Calculated properties

According to DFT-PBEsol, the neutral V_Cl defect in rhombohedral ClCsF2 in R-3m (32-atom supercell) has a M_tot per cell of 1 Bohr magnetons and a highest spin moment of any atom of 0.171 Bohr magnetons.
According to r2SCAN+rVV10, Nb substituting for Se in Na2H4NiSe2O10 in P-1 (1 in 4) has a M_tot per cell of 3 Bohr magnetons and a highest spin moment of any atom of 1.705 Bohr magnetons.
At the DFT-r2SCAN level, Ag substituting for Mn in MnGaGe in P4/nmm (1 in 8) (remark: doubtful) shows a M_tot per cell of 22.77 Bohr magnetons.
At the DFT (LDA) level, the neutral Ge_Li defect in cubic CoGeLiZr in F-43m (32-atom supercell) (remark: doubtful) shows a M_tot per cell of 0.000 Bohr magnetons and a highest spin moment of any atom of 0.000 Bohr magnetons.
At the DFT-r2SCAN level, the C_O defect (site 8 of 8) in triclinic bismuth tantalate in P-1 (1 in every 16 substituted) shows a M_tot per cell of 2 Bohr magnetons and a highest spin moment of any atom of 1.194 Bohr magnetons.
According to DFT-r2SCAN, the Sn_As defect (site 1 of 2) in triclinic As2Rb2SSe3 in P1 (1 in every 8 substituted) has a M_tot per cell of 1 Bohr magnetons and a highest spin moment of any atom of 0.165 Bohr magnetons.
According to SCAN, a neutral H vacancy in Ba2OsH6 in Fm-3m (36-atom cell) has a M_tot per cell of 1 Bohr magnetons and a highest spin moment of any atom of 0.269 Bohr magnetons.
According to DFT-r2SCAN, the Ir_Nb defect in fergusonite lanthanum niobate in C2/c (1 in every 4 substituted) has a M_tot per cell of 2 Bohr magnetons.
At the PBEsol+SOC level, the Mo_Si defect in orthorhombic magnesium silicon nitride (1 in every 8 substituted) shows a M_tot per cell of 1.998 Bohr magnetons, a highest spin moment of any atom of 1.448 Bohr magnetons and a maximum absolute m_orb over all atomic sites of 0.057 Bohr magnetons.
According to r2SCAN+rVV10, the Bi_Te defect in monoclinic Cd2Se3TeZn2 in C2 (1 in every 4 substituted) (remark: doubtful) has a M_tot per cell of 0.333 Bohr magnetons and a highest spin moment of any atom of 0.089 Bohr magnetons.
According to DFT (LDA), Bi substituting for W in scheelite-type BaWO4 in I41/a (1 in 4) has a M_tot per cell of 1 Bohr magnetons and a highest spin moment of any atom of 0.182 Bohr magnetons.
According to DFT (LDA), a neutral H interstitial in Fr2MgH4 in I4/mmm (35-atom cell) has a M_tot per cell of 1 Bohr magnetons.